Simulation summary

1. gaseous CHF2CF2, name: 1,1,2,2-tetrafluoroethyl radical: binary-encounter-Bethe (BEB) theory on G0W0 levels//ωB97X-D3(BJ) (remark: not checked against measurements) total ionisation cross section σ_ion for 12 eV electrons 0.0569 Å², total ionisation cross section σ_ion for 15 eV electrons 0.197 Å², total ionisation cross section σ_ion for 20 eV electrons 1.03 Å², total ionisation cross section σ_ion for 30 eV electrons 3.46 Å², total ionisation cross section σ_ion for 50 eV electrons 6.29 Å², total ionisation cross section σ_ion for 70 eV electrons 7.53 Å²
2. amorphous-phase Zr2Al2O7, reaction Zr-O + HCl → Zr-Cl + H-O of one molecule with one Zr-O bond, at one 2.18 Å bond picked as typical, with the attacked Zr bonded to 7 O, and the leaving O to 1 Al and 3 Zr at angles of 99°, 99° and 131° to the bond, before the molecule comes: r2SCAN+rVV10 (remark: a learned potential made the glass) Bader effective charge of the Zr being attacked 2.68 e, Bader charge q(O) of the leaving atom -1.48 e
3. adsorbate-free Ge(100) with buckled Ge-Ge dimers in a p(2×2) arrangement, surface Ge atom (bonded to 3 Ge, and to Si of the adsorbate; 0.4 Å below the adsorbate-free surface's top heavy atom) beside the adsorbed product of the step SiH3(NiPr2) → SiH3* + NiPr2*, coverage 0.78 per nm²: HSE06 ΔSCF on r2SCAN+rVV10 geometries (remark: its lab check passed, but had no case like this; a 3p hole stands in for the 3d one; the product may have lower forms) binding energy Eb of the germanium 3d5/2 level with respect to the vacuum level of the surface without adsorbates (calibrated to one measured line) 33.70 eV, Ge 3d5/2 CLS relative to the substrate component -0.12 eV
4. Cu2Al3 [P-3m1, trigonal], suspended (11-20)-oriented film, 1.43 nm in thickness,, 7 atomic layers, 300 K, current along [1-100]: RPBE on rescaled r2SCAN geometries (remark: not checked against measurements) ballistic Landauer conductance per unit width at μ − EF = -0.2 eV 10.8 G₀/nm, ballistic Landauer conductance per unit width at μ − EF = -0.1 eV 10.0 G₀/nm, ballistic Landauer conductance per unit width at μ − EF = +0.1 eV 9.76 G₀/nm, ballistic Landauer conductance per unit width at μ − EF = +0.2 eV 10.6 G₀/nm